Computed values

According to LAK on r²SCAN geometries, a Zn atom (with a share of the trapped electrons; neighbours O at 1.97, 2.02 and 2.02 Å; nearest metal Zn at 2.32 Å; 2.17 Å from the defect) at an O vacancy holding one H (charge -1; as H on metal; the missing O was bonded to 5 Zn; nearest metals Zn at 2.0 Å, Zn at 2.0 Å, Zn at 2.2 Å, Zn at 2.4 Å and Zn at 2.5 Å) in amorphous Ga-Zn-O with Ga:Zn = 1:5 (remark: such values missed their lab check; a learned potential made the glass; it may ionize in a larger cell; metals trap two of the electrons, and in HSE06 such forms are almost never as stable as charge +1) has a quadrupole coupling C_Q of ⁶⁷Zn of -11.4 MHz and a field-gradient asymmetry η of 0.80.